Q: What does r²SCAN give for GaAlTeO6 (P42nm)?
A: The average Bader volume of Ga is 6.8 Å3, the average Bader volume of Al is 3.2 Å3, the average Bader volume of Te is 8.3 Å3 and the average Bader volume of O is 11.9 Å3.

Task: estimate the r²SCAN+U+rVV10 result for monoclinic AuCrI₄ (C2/c).
Answer: average Bader volume of Au 32.9 Å3, average Bader volume of Cr 11.8 Å3 and average Bader volume of I 43.2 Å3

Q: What does r²SCAN+rVV10 give for orthorhombic LuSeBr (Pmmn)?
A: The average Bader volume of Lu is 14.3 Å3, the average Bader volume of Se is 34.4 Å3 and the average Bader volume of Br is 38.1 Å3.

Q: What does r²SCAN give for monoclinic BaTeF₆ (P2₁/c)?
A: The average Bader volume of Ba is 23.7 Å3, the average Bader volume of Te is 14.1 Å3 and the average Bader volume of F is 14.8 Å3.

Task: estimate the r²SCAN result for Y6P5Br (C2/m).
Answer: average Bader volume of Y 15.4 Å3, average Bader volume of P 31.2 Å3 and average Bader volume of Br 29.8 Å3

Task: estimate the r²SCAN result for tetragonal Sc₂NiRh₅B₂ (P4/mbm).
Answer: average Bader volume of Sc 9.7 Å3, average Bader volume of Ni 11.6 Å3, average Bader volume of Rh 16.7 Å3 and average Bader volume of B 7.4 Å3

Q: What does r²SCAN give for orthorhombic ZnPbP₁₄ (Pnma)?
A: The average Bader volume of Zn is 15.4 Å3, the average Bader volume of Pb is 27.7 Å3 and the average Bader volume of P is 21.4 Å3.

Task: estimate the r²SCAN result for tetragonal LaCeGe₄ (I-4m2).
Answer: average Bader volume of La 23.4 Å3, average Bader volume of Ce 22.7 Å3 and average Bader volume of Ge 24.0 Å3